Calculated properties

Crystal & Symmetry & System & Functional & Remark & Result \\
\hline
initial complex of Pt(CH₂CHCH₂)₂ with AlH₃ on the gas-phase ligand-exchange pathway to PtH(CH₂CHCH₂) + AlH₂(CH₂CHCH₂) & - & total electron spin 0 & PW6B95-D3(BJ)//ωB97X-D3(BJ) & not checked against measurements & H_rel (298 K, separated reactants as zero) -76.0 kJ/mol \\
theta-Al₂O₃ & - & Ga-for-Al substitution complexed with a F-for-O substitution, charge 0, spin 1/2, on the Al site with 4 O at a mean 1.77 Å and the O site with 3 Al at a mean 1.83 Å, about Cs symmetry, nucleus: Al with 6 O at 1.82 to 2.02 Å, 3.25 Å from the atom with the most spin, mean of 2 alike & HSE06 & this charge is never the stable one & ²⁷Al nuclear quadrupole coupling constant (NQCC) -4.98 MHz; nuclear quadrupole coupling asymmetry η 0.84; site spin magnetisation (Voronoi-cell integration) 0.005 electrons; local s-channel spin population (PAW-sphere projection) 0.002 electrons; p-orbital spin population in the atom's PAW sphere 0.002 electrons; integrated d spin density inside the atomic PAW sphere 0.001 electrons \\
otherwise H-terminated Si(110) & - & reaction BH3(g) → BH2* + H* (dissociative adsorption) at two top atoms that face each other across a trough (bare Si and bare Si), in-plane supercell area 1.25 nm² & r2SCAN+rVV10 & - & B-Si internuclear distance across the new bond in the optimized product structure 2.06 Å; H-Si internuclear distance across the new bond in the optimized product structure 1.61 Å \\
Ga replacing Hf near the interface of an amorphous HfO₂ layer on amorphous InGaZn₄O₇ & - & 1.0 Å into the amorphous HfO2 from interface 1, at a site bonded to 7 O, Fermi level at the VBM of amorphous InGaZn4O7, against α-Ga and hcp Hf & HSE06 & one site in one model; a hybrid's energy for a metal is a doubtful reference; not checked against measurements & E^f (q = 0) 7.77 eV; E^f (q = -1) 8.30 eV \\
a rearranged form of amorphous SiO2 with OH, after adsorbing 2.8 HF per nm² & - & 1.45 nm² cell & HSE06//r2SCAN+rVV10 & a rebuilt layer, which a real surface needn't reach; one patch of a glass that a learned potential made & E_vac(modified) − E_vac(unmodified), each relative to the potential deep in the slab 0.50 eV \\
initial complex of TiHF₃ with AlH₃ on the gas-phase ligand-exchange pathway to TiH₂F₂ + AlH₂F & - & total electron spin 0 & ωB97X-D3(BJ) & - & Al-F internuclear distance for the bond formed in going from reactants to products 3.68 Å; Mayer bond order of the Al–F bond formed in the reaction 0.00 \\
otherwise H-terminated GaN(0001) & - & reaction Zn(C2H5)2(g) + NH2* → NH(ZnC2H5)* + C2H6(g) (exchange with a surface group; the two bonds swap partners) at a surface Ga atom, 3/4 ML H, with an H-terminated Ga neighbour, 1.05 nm² supercell & HSE06-D3(BJ)//r2SCAN+rVV10 & not checked against measurements; a barrierless path may exist; a higher saddle may lie on the way; the saddle covers only a later part of the step; the saddle covers only part of the step; the surface rearranged as it relaxed & reverse barrier height with respect to the products in their adsorbed state 0.41 eV \\
borosilicate glass with four B to 15 Si (modelled as Si30B8O72) & - & reaction Si-O + NH3 → Si-NH2 + H-O of one molecule with one Si-O bond, at one 1.61 Å bond picked as typical, with the attacked Si bonded to 4 O, and the leaving O to 2 Si at an angle of 148° to the bond & rev-vdW-DF2 on r2SCAN+rVV10 geometries & not checked against measurements; the glass is a bond-switching model & encounter complex energy relative to the infinitely separated molecule and glass -0.43 eV \\
clean Al(111) & - & band of the C-O stretch of CO bonded to Ru (the lower in wavenumber of 2 such; one mode per cell) at the reacting site after the step Ru(dmbd)(CO)3 → Ru(dmbd)(CO)2* + CO* (dmbd = 2,3-dimethylbutadiene), 1.1 nm² per periodic cell & r2SCAN+rVV10 & the product may have lower forms & average length of the stretching bonds 1.158 Å; Cartesian spring constant between the bonded atoms along the internuclear axis 92.8 eV/Å² \\
gaseous MnCp(CO)(SMe2)⁻ & - & quartet, in loosely held pieces, anion of: carbonyl(cyclopentadienyl)(dimethyl sulfide)manganese & ωB97X-D3(BJ) & a ground state's spin is unsure & smallest Mn–C separation 1.778 Å; Mn–S distance 4.812 Å \\
fluorinated (101) surface of anatase TiO₂ carrying 5.2 terminal (singly bonded) and 5.2 bridging F per nm² & - & C atom (bonded to H, N and C; one of 2 alike) of intact adsorbed pyridine, coverage 0.86 × 10¹⁴ cm⁻² & PBEsol ΔSCF on r2SCAN+rVV10 geometries & not checked against measurements & C 1s binding energy shift with respect to C bonded to H, N and C in pyridine vapor 0.67 eV \\
the gas-phase ligand exchange Hf(CH3O)4 + SiH3N(CH3)2 → Hf(N(CH3)2)(CH3O)3 + SiH3OCH3 & - & - & transition-state theory with Eckart tunneling on PW6B95-D3(BJ)//ωB97X-D3(BJ) & not checked against measurements; part of the path wasn't followed, so the barrier may be higher & log10 k at 100 °C (high-pressure limit, k in cm³ molecule⁻¹ s⁻¹) -18.6; log10 k at 200 °C (high-pressure limit, k in cm³ molecule⁻¹ s⁻¹) -17.9; log10 k at 300 °C (high-pressure limit, k in cm³ molecule⁻¹ s⁻¹) -17.3; log10 k at 400 °C (high-pressure limit, k in cm³ molecule⁻¹ s⁻¹) -16.9 \\
ordered Hf₀.₅Zr₀.₅O₂ & Pc, no. 7 & Mg-for-Hf substitution complexed with a C-for-O substitution, polar o-phase, (001) planes stacked Hf/Zr/Hf/Zr, q = -2, O site with 2 × d(Hf–O) of 2.04–2.14 Å and 1 × d(Zr–O) of 2.17 Å & r²SCAN & - & Q_Hf (Bader, single atom at r = 3.0 Å from the defect centre) 2.51 e; Q_O (Bader, single atom at r = 3.0 Å from the defect centre) -1.37 e; Q_Zr (Bader, single atom at r = 3.1 Å from the defect centre) 2.59 e; Q_O (Bader, single atom at r = 3.2 Å from the defect centre) -1.30 e; Q_O (Bader, single atom at r = 3.5 Å from the defect centre) -1.32 e; Q_O (Bader, single atom at r = 3.6 Å from the defect centre) -1.34 e \\
metal-ferroelectric-metal stack of (001)-oriented Pca2_1 Hf₀.₅Zr₀.₅O₂ and Si-terminated CoSi₂(001) at zero bias & - & 8 cation planes thick, ordered alloy, fluorite-type CoSi2 strained to fit the film, abrupt single-domain model, polarization counted from cubic fluorite, with 1/2 F added for each outermost cation at its top interface, polarized toward the top interface & PBEsol with a finer k-mesh on r2SCAN+rVV10 geometries & the same calculation in HSE06 missed its lab check; the electrode is strained by up to 5.1% & electron barrier height for polarization directed away from the interface 1.26 eV; conduction-band offset from the electrode Fermi level (P toward the interface) 1.28 eV; E_F − E_V at the interface that the polarisation points away from 2.76 eV; Schottky barrier for holes Φ_Bp (P toward the contact) 2.74 eV \\
BPSG with an atomic ratio B:P:Si = 3:2:14 (modeled as Si₂₈B₆P₄O₇₅) & - & reaction B-O + CH3OH → B-OCH3 + H-O of one molecule with one B-O bond, 3-bond average, typical sites & rev-vdW-DF2 on r2SCAN+rVV10 geometries & barely checked against measurements; the glass is a bond-switching model; probably about 0.2 eV too low, to judge by coupled cluster on molecules; at some sites the attacked bond doesn't fully break; at some sites it includes the molecule's move from another atom, where it may react more easily & E_act with respect to the molecule's most favorable state next to the bond 1.55 eV \\
(Ga, Gd) co-doped layered hexagonal AlN with 8.33% Ga and 8.33% Gd on the cation sites, layers held flat & - & zero external stress, random alloy modelled by one Al₄₀Ga₄Gd₄N₄₈ SQS & r2SCAN+rVV10 & not checked against measurements & energy difference from the wurtzite phase, E − E_wurtzite 264.4 meV per formula unit \\